Simulation summary

Crystal, Case, Theory, Remark, Segregation energy from substitutional solution in bulk copper (negative when the solute is bound) [eV]
tantalum in fcc copper at the (111)/(-1-15)[1-10] asymmetric tilt boundary (Σ = 9), "solute swapped for a Cu atom 1.0 Å from the plane of the boundary, one per 1.00 nm² of boundary area", r²SCAN, this method missed its lab check, -0.38